First-principles data

OH-terminated a-Al$_2$O$_3$, reconstructed, with 3.6 F/nm² substituted for OH, recoil ejection of AlF from the surface, 28.56 eV recoil along the outward surface normal applied to AlF as a unit, bridging ligands included, 4 Al-O and 1 F-Al surface bonds, Al 2.39 Å beneath the topmost atom, 1.11 nm² supercell, T = 0 K, single MD trajectory
functional: r²SCAN molecular dynamics
remark: a learned potential made the glass
force pulling the AlF fragment back toward the surface at 4.98 fs: 6.27 eV/Å
force pulling the AlF fragment back toward the surface at 10.23 fs: 6.24 eV/Å
force pulling the AlF fragment back toward the surface at 14.8 fs: 6.26 eV/Å
force pulling the AlF fragment back toward the surface at 20.57 fs: 6.58 eV/Å
force pulling the AlF fragment back toward the surface at 27.42 fs: 6.67 eV/Å
force pulling the AlF fragment back toward the surface at 34.05 fs: 6.42 eV/Å